DFT results

Calculations on HF adsorbed at the bare (110) facet of GaSb (molecular adsorbate, areal density 0.63 nm⁻²) with r²SCAN+rVV10 yield a shortest adsorbate–surface F–Ga distance of 2.44 Å and a largest change in fluorine-hydrogen bond length on adsorption of 0.029 Å.